Formula  Case  Method  Remark  Result
amorphous SiBCN network in which 8% of the atoms are hydrogen (simulation cell Si28B24N54C8H10)  reaction Si-N + HBr → Si-Br + H-N of one molecule with one Si-N bond, mean value for 3 representative bonds  rev-vdW-DF2 on r2SCAN+rVV10 geometries  the same calculation in r2SCAN+rVV10 missed its lab check on reaction energies; the glass is a bond-switching model; this glass's gap and easiest reactions may be those of defects; many such bonds gave no path; at some sites the attacked bond doesn't fully break  reaction energy relative to the gas-phase molecule and the pristine glass (negative = exothermic) 3.35 eV
Ge(100)-(2×1) surface with every surface dimer terminated by one H per atom  etch step (*Ge)2GeF2 + F(g) → (*Ge)GeF3 + *Ge• (F• breaking the Ge-Ge back bond; once the site has reacted with 1 HF), 1.28 nm² supercell  RPBE//r2SCAN+rVV10  not checked against measurements; its electronic state is in doubt  reaction energy from the separated reactants to the product -3.03 eV
surface reaction CH2NH2* → CH2* + NH2* on η2 CuAl(001) (Al/Cu termination, b < c < a setting)  -  rev-vdW-DF2  not checked against measurements  reaction energy with each species adsorbed separately -0.39 eV
Si(001)-2×1 with H termination  reaction GeH3(g) + H* → GeH4(g) (abstraction by a radical) at a surface Ge atom next to Ge, cell area 2.36 nm²  HSE06-D3(BJ)//r2SCAN+rVV10 with a ωB97M-V cluster correction  not checked against measurements  energy of the separated products relative to the separated reactants -0.54 eV; reaction energy ΔE from non-interacting reactants to adsorbed products, desorption not included -0.82 eV; energy of desorption of the volatile reaction product 0.28 eV
the reaction Al(C2H5)(dmap)* → Al(C2H5)* + dmap* on Al/Cu-terminated θ-CuAl2(101)  dmap: 1-dimethylamino-2-propoxide  r2SCAN+rVV10//rev-vdW-DF2  this method puts whole depositions too far uphill  reaction energy with each species adsorbed separately 0.58 eV
the reaction HfCpCl3* → HfCpCl2* + Cl* on Si-terminated HfSi(210) (axes b < c < a)  -  r2SCAN+rVV10//rev-vdW-DF2  this method puts whole depositions too far uphill  reaction energy with each species adsorbed separately -0.36 eV
reaction HI* → H* + I* on Ru(0001) precovered with 3.1 Me-amd per nm²  1.59 nm² cell, Me-amd: N,N'-dimethylacetamidinate  RPBE//rev-vdW-DF2  not checked against measurements  reaction energy with each species adsorbed separately -1.59 eV
otherwise clean InN(10-10)  reaction OH* + H* → O* + H2(g) (elimination from an adsorbed fragment; the group's H leaves with the other site's H) at two bonded surface atoms (In-OH and N-H), 1.61 nm² cell  RPBE//r2SCAN+rVV10  not checked against measurements; the surface rearranged as it relaxed  reaction energy to separated products at the most favorable site found 4.02 eV
(100) silicon with a 2×1 dimer reconstruction and every dimer atom singly H-terminated  etch step F2(g) → F (on the site's neighbour Si) + F (on the site's neighbour Si), with the surface's Si-Si and As-Si parted (the first reaction of F2 near the Si-Si back bond of (*Si)2(*SiH)SiH; doped with As; As in place of a subsurface Si, two bonds from the site), cell area 1.18 nm²  HSE06-D3(BJ)//r2SCAN+rVV10  not checked against measurements; a state is metallic, and so sensitive to the k-mesh; for very heavy doping, and the dopant's effect is uncertain by about 0.1 eV; its electronic state is in doubt  reaction energy from separated reactants to product -6.87 eV
bond scission of adsorbed CH3C(O)2CHC(CH)O that gives CH3C(O)2CHC(C)O* and H* on rhodium (100)  -  rev-vdW-DF2  not checked against measurements  reaction energy with each species adsorbed separately -0.04 eV
SiClCH3* dissociation into CH3* and SiCl* on the Si/Ti-terminated Ti5Si3(0001) surface  -  optB88-vdW//rev-vdW-DF2  not checked against measurements; the program warned about an electronic state  reaction energy with each species adsorbed separately -0.15 eV
I transfer from adsorbed SiI2N(CH3)2 to the Mo/Si-terminated tetragonal MoSi2(110) surface to give SiIN(CH3)2* and I*  -  optB88-vdW//rev-vdW-DF2  not checked against measurements; an adsorbate has partly split  reaction energy with each species adsorbed separately -0.16 eV